Calculated properties

At the PBEsol+D3(BJ) level, the (10-10) surface of wurtzite InSb (space group P63mc) (12.1 Å film) (remark: doubtful: it includes the strain energy of another functional's geometry) shows a surface energy per unit area of 0.6 J/m^2.

At the LDA level, the (100) surface of KLaTi2O6 (space group I-42m) (10.9 Å film) shows a surface energy per unit area of 1.2 J/m^2.

At the GGA-PBEsol level, a (001)-oriented surface of scandium aluminate (space group C2/m, No. 12) (5.8 Å thick layer) (remark: doubtful: it includes the strain energy of another functional's geometry) shows a surface energy per unit area of 1.5 J/m^2.

At the GGA-PBEsol level, a (100)-oriented surface of silver gold sulfide (AgAuS) (space group Cmcm, No. 63) (8.9 Å thick layer) shows a surface energy per unit area of 0.1 J/m^2.

According to GGA-PBEsol, the (100) surface of Co2Pt3Ni (space group C2/m) (19.6 Å film) has a surface energy per unit area of 2.1 J/m^2.

At the LDA level, a (001)-oriented surface of rock salt manganese monoxide (space group Fm-3m, No. 225) (13.3 Å thick layer) (remark: not the ground state; doubtful: it includes the strain energy of another functional's geometry) shows a surface energy per unit area of 1.1 J/m^2.

At the LDA level, a (10-11)-oriented surface of hexagonal close-packed cadmium metal (14.3 Å thick layer) (remark: doubtful: it includes the strain energy of another functional's geometry) shows a surface energy per unit area of 0.6 J/m^2. Experiment gives Cd (phase not stated) a mean surface energy of 0.67 J/m² (573 K).

At the rev-vdW-DF2 level, the (110) surface of GaSnTe2 (space group P4/mmm) (15.2 Å film) (remark: doubtful: it includes the strain energy of another functional's geometry) shows a surface energy per unit area of 0.3 J/m^2.

According to r²SCAN, a (001)-oriented surface of C49-titanium disilicide (5.3 Å thick layer) has a surface energy per unit area of 1.8 J/m^2.

At the MACE-MPA-0 (machine-learned potential) level, a (010)-oriented surface of In3AsSb2 (space group Imm2, No. 44) (13.8 Å thick layer) shows a surface energy per unit area of 0.4 J/m^2.

According to EAM (force field), a (111)-oriented surface of bcc tantalum metal (6.6 Å thick layer) has a surface energy per unit area of 2.5 J/m^2. Measurements on Ta (Im-3m) find a mean surface energy of 2.5 J/m² (solid at melting point).

According to WC, the (001) surface of Ti3GaAl2 (space group P2/m) (20.8 Å film) (remark: doubtful: it includes the strain energy of another functional's geometry) has a surface energy per unit area of 1.9 J/m^2.

According to GGA-PBEsol, a (11-20)-oriented surface of CuPt-ordered GaInAs2 (6.2 Å thick layer) has a surface energy per unit area of 0.6 J/m^2.

According to optB88-vdW, the (110) surface of ZnSnSb2 (space group I-42d) (8.9 Å film) (remark: doubtful: it includes the strain energy of another functional's geometry) has a surface energy per unit area of 0.6 J/m^2.

According to GGA-PBEsol, a (110)-oriented surface of L10 CoPt (3.8 Å thick layer) has a surface energy per unit area of 2.5 J/m^2.

At the LDA level, a (10-10)-oriented surface of hexagonal sodium antimonide (space group P63/mmc, No. 194) (4.6 Å thick layer) (remark: doubtful: it includes the strain energy of another functional's geometry) shows a surface energy per unit area of 0.5 J/m^2.

At the MACE-MPA-0 (machine-learned potential) level, a (001)-oriented surface of platinum(IV) sulfide (space group Pa-3, No. 205) (8.7 Å thick layer) (remark: doubtful: the cells may differ in a second way, such as a distortion that only some of them made, so their differences needn't come from the stated change) shows a surface energy per unit area of -0.1 J/m^2.

According to PET-OMat-S (machine-learned potential), a (100)-oriented surface of cobalt molybdenum germanide (CoMoGe2) (space group P21, No. 4) (14.5 Å thick layer) has a surface energy per unit area of 1.6 J/m^2.

According to GGA-PBEsol, a (100)-oriented surface of strontium ruthenium arsenide (SrRu2As2) (space group I4/mmm, No. 139) (4.2 Å thick layer) has a surface energy per unit area of 1.5 J/m^2.

According to SevenNet-l3i5 (machine-learned potential), the (11-20) surface of TaNbC2 (space group R-3m) (9.4 Å film) has a surface energy per unit area of 2.4 J/m^2.

At the PBE+D3(BJ) level, a (10-10)-oriented surface of wurtzite zinc(II) oxide (5.6 Å thick layer) (remark: doubtful: it includes the strain energy of another functional's geometry) shows a surface energy per unit area of 1.1 J/m^2.

At the GGA-PBEsol level, a (001)-oriented surface of titania-II (9.8 Å thick layer) shows a surface energy per unit area of 1.2 J/m^2. In the lab, TiO2 (rutile, P42/mnm) shows a mean surface energy of 2.2 J/m² (calorimetry).

According to LDA, a (11-20)-oriented surface of rhombohedral bismuth (6.8 Å thick layer) has a surface energy per unit area of 0.6 J/m^2. In the lab, Bi (phase not stated) shows a mean surface energy of 0.55 J/m² (523 K, approximate value).

According to LDA, the (0001) surface of beta-Si3N4 (space group P63/m) (5.8 Å film) (remark: doubtful: it includes the strain energy of another functional's geometry) has a surface energy per unit area of 3.1 J/m^2. When Si3N4 (phase not stated) is measured, the mean surface energy is 1.8 J/m² (clean powder surface).